When an ordered monolayer of the thiol C11H24S (R-SH → RS* + ½ H2, R = undecyl) on unmodified TiN (100) surface is calculated with r2SCAN+rVV10 on rev-vdW-DF2 geometries (remark: not checked against measurements; a small difference, which magnifies errors), the reaction energy per additional molecule as coverage goes from 3.20 to 3.74 nm⁻² (negative if favourable) is -2.4 eV and the reaction energy per additional molecule as coverage goes from 3.74 to 4.48 nm⁻² (negative if favourable) is -2.4 eV.
When an ordered monolayer of the carboxylic acid C12H25NO2 (R-COOH → RCOO* + ½ H2, R = 11-aminoundecyl) on Cu(111) (clean surface) is calculated with optB88-vdW on rev-vdW-DF2 geometries (remark: not checked against measurements; a small difference, which magnifies errors), the reaction energy per additional molecule as coverage goes from 3.64 to 4.55 nm⁻² (negative if favourable) is -2.5 eV and the reaction energy per additional molecule as coverage goes from 4.55 to 5.21 nm⁻² (negative if favourable) is -1.5 eV.
When an ordered monolayer of the phosphonic acid C4H11O3P (R-PO(OH)2 → RPO3H* + H*, R = butyl, H* on a surface anion) on clean (-111) surface of monoclinic ZrO2 is calculated with rev-vdW-DF2 (remark: not checked against measurements; a small difference, which magnifies errors; at one density or more, a proton has passed between the heads, so the equation gives their average form; at one density or more, protons moved, so the layer isn't quite the equation's product), the reaction energy per additional molecule as coverage goes from 2.25 to 4.51 nm⁻² (negative if favourable) is -1.9 eV.
We ran ωB97M-V//r2SCAN+rVV10 on an inhibitor layer of ethanethiol (bound by EtSH + OH* → C2H5S* + H2O) on a-Al2O3 (7.2 OH/nm²) (1.11 nm² surface unit cell) (remark: r2SCAN+rVV10 missed its lab check on layers' densities and losses; one patch of a glass that a learned potential made; the full layer is unfavourable at 200 °C and 100 Pa; the slab has a lower form) and found that its reaction energy per added molecule from 3.6 to 4.5 per nm² is 0.32 eV and its reaction energy per added molecule from 4.5 to 5.4 per nm² is 0.68 eV.
When an ordered monolayer of the phosphonic acid C8H19O3P (R-PO(OH)2 → RPO3H* + H*, R = octyl, H* on a surface anion) on clean (-111) surface of monoclinic HfO2 is calculated with BEEF-vdW on rev-vdW-DF2 geometries (remark: not checked against measurements; a small difference, which magnifies errors; at one density or more, a proton has passed between the heads, so the equation gives their average form; at one density or more, protons moved, so the layer isn't quite the equation's product), the reaction energy per additional molecule as coverage goes from 2.29 to 4.58 nm⁻² (negative if favourable) is -1.5 eV.
When an ordered monolayer of the thiol C6H6S (R-SH → RS* + ½ H2, R = phenyl) on Ta(110) (clean surface) is calculated with BEEF-vdW on rev-vdW-DF2 geometries (remark: not checked against measurements; a small difference, which magnifies errors; at one density or more, a packing with broken molecules is lower, so the layer may not last), the reaction energy per additional molecule as coverage goes from 3.72 to 4.35 nm⁻² (negative if favourable) is -3.6 eV.
When an inhibitor layer of butylphosphonic acid (bound by BuPO3H2 → PC4H10O3* + ½ H2) on bare Mo(110) (1.54 nm² cell) is calculated with r2SCAN+rVV10 (remark: this method missed its lab check on layers' densities and losses; its electronic state is in doubt), the reaction energy per added molecule from 5.9 to 6.5 per nm² is 3.14 eV.
We ran r2SCAN+rVV10 on an inhibitor layer of (dimethylamino)trimethylsilane (bound by SiMe3(NMe2) + H* → SiC3H9* + C2H7N) on a-TiO2 (4.1 OH/nm²) (1.46 nm² surface unit cell) (remark: this method missed its lab check on layers' densities and losses; one patch of a glass that a learned potential made) and found that its reaction energy per added molecule from 0 to 0.7 per nm² is -1.23 eV, its reaction energy per added molecule from 0.7 to 1.4 per nm² is -0.96 eV, its reaction energy per added molecule from 1.4 to 2 per nm² is -1.07 eV, its reaction energy per added molecule from 2 to 2.7 per nm² is -0.75 eV and its reaction energy per added molecule from 2.7 to 3.4 per nm² is -0.99 eV.
When an inhibitor layer of pyridine (bound by pyridine → C5H4N* + ½ H2) on bare (110) face of tungsten (1.48 nm² surface unit cell) is calculated with RPBE//r2SCAN+rVV10 (remark: r2SCAN+rVV10 missed its lab check on layers' densities and losses), the reaction energy per added molecule from 4 to 4.7 per nm² is 0.12 eV and the reaction energy per added molecule from 4.7 to 5.4 per nm² is 2.62 eV.
We ran optB88-vdW//r2SCAN+rVV10 on an inhibitor layer of FC6H4NH2 (bound by FC6H4NH2 + OH* → C6H5NF* + H2O) on a-SiO2 (4.1 OH/nm²) (1.45 nm² surface unit cell) (remark: r2SCAN+rVV10 missed its lab check on layers' densities and losses; one patch of a glass that a learned potential made; the full layer is unfavourable at 200 °C and 100 Pa; the slab has a lower form; this layer may not form) and found that its reaction energy per added molecule from 2.8 to 3.4 per nm² is 0.13 eV and its reaction energy per added molecule from 3.4 to 4.1 per nm² is 0.71 eV.
We ran optB88-vdW//r2SCAN+rVV10 on an inhibitor layer of hexanethiol (bound by HexSH → C6H13S* + H*, opening a bond of the surface) on amorphous Si3N4 with 4.3 NH2 and 4.3 NH per nm² (1.16 nm² cell) (remark: r2SCAN+rVV10 missed its lab check on layers' densities and losses; one patch of a glass that a learned potential made; sensitive to the site; the slab has a lower form; this layer may not form) and found that its reaction energy per added molecule from 0 to 0.9 per nm² is -1.68 eV, its reaction energy per added molecule from 0.9 to 1.7 per nm² is -1.25 eV, its reaction energy per added molecule from 1.7 to 2.6 per nm² is -0.84 eV and its reaction energy per added molecule from 2.6 to 3.4 per nm² is -0.27 eV.
When an ordered monolayer of the amine C10H6F17N (R-NH2 → RNH2*, R = 1H,1H,2H,2H-perfluorodecyl) on bare Cu2O(111) is calculated with BEEF-vdW on rev-vdW-DF2 geometries (remark: not checked against measurements; a non-stoichiometric surface may be more stable; a small difference, which magnifies errors; at one density or more, includes a rearrangement of the surface; at one density or more, the reference surface relaxed to a lower form), the reaction energy per additional molecule as coverage goes from 1.61 to 2.15 nm⁻² (negative if favourable) is -1.9 eV.
When an inhibitor layer of CF3COOH (bound by CF3COOH → C2O2F3* + ½ H2) on bare (0001) face of ruthenium (1.57 nm² surface unit cell) is calculated with rev-vdW-DF2//r2SCAN+rVV10 (remark: r2SCAN+rVV10 missed its lab check on layers' densities and losses), the reaction energy per added molecule from 4.4 to 5.1 per nm² is -1.18 eV, the reaction energy per added molecule from 5.1 to 5.7 per nm² is -0.95 eV, the reaction energy per added molecule from 5.7 to 6.3 per nm² is -0.24 eV and the reaction energy per added molecule from 6.3 to 7 per nm² is 1.45 eV.
When an ordered monolayer of the carboxylic acid C9H18O2 (R-COOH → RCOO* + ½ H2, R = octyl) on Co(0001) (clean surface) is calculated with optB88-vdW on rev-vdW-DF2 geometries (remark: not checked against measurements; a small difference, which magnifies errors), the reaction energy per additional molecule as coverage goes from 3.81 to 4.76 nm⁻² (negative if favourable) is -2.1 eV and the reaction energy per additional molecule as coverage goes from 4.76 to 5.44 nm⁻² (negative if favourable) is -1.6 eV.
We ran optB88-vdW on rev-vdW-DF2 geometries on an ordered monolayer of the phosphonic acid C8H19O3P (R-PO(OH)2 → RPO3H* + ½ H2, R = octyl) on Au(111) (clean surface) (remark: not checked against measurements; without the herringbone reconstruction; a small difference, which magnifies errors) and found that its reaction energy per additional molecule as coverage goes from 3.43 to 3.92 nm⁻² (negative if favourable) is -1.3 eV and its reaction energy per additional molecule as coverage goes from 3.92 to 4.58 nm⁻² (negative if favourable) is -1.9 eV.
We ran r2SCAN+rVV10 on rev-vdW-DF2 geometries on an ordered monolayer of the thiol C8H18S (R-SH → RS* + ½ H2, R = octyl) on Pt(111) (clean surface) (remark: not checked against measurements; a small difference, which magnifies errors) and found that its reaction energy per additional molecule as coverage goes from 3.75 to 4.28 nm⁻² (negative if favourable) is -1.6 eV and its reaction energy per additional molecule as coverage goes from 4.28 to 5.00 nm⁻² (negative if favourable) is -1.4 eV.